Computed values

When In₂Au₄YLa₅ (I4mm) is calculated with PBEsol, the E_form is -0.68 eV per atom.
We ran HSE06 on Al₃Sr₂Ge (P6̄m2) (remark: doubtful: it includes the strain energy of another functional's geometry) and found that its E_form is -0.36 eV per atom.
When CdHg₄S₃Se₂ (I4mm) is calculated with optB88-vdW (remark: doubtful: it includes the strain energy of another functional's geometry), the E_form is -0.16 eV per atom.
We ran LAK on AlAuS₂ (I4/mcm) (remark: doubtful: it includes the strain energy of another functional's geometry) and found that its E_form is -0.69 eV per atom.
We ran TM on CdZn₃Au₂Pd₆ (I4mm) and found that its E_form is -0.40 eV per atom.
When Al₂PtCa (R3m) is calculated with HSE06 (remark: doubtful: it includes the strain energy of another functional's geometry), the E_form is -0.86 eV per atom.
We ran r²SCAN-L on Mo₃Nb₂HfN₆ (P312) and found that its E_form is -0.91 eV per atom.
When BeC₂ (beryllium dicarbide) (P4₂/mnm) is calculated with RPA@r²SCAN, the E_form is 0.67 eV per atom.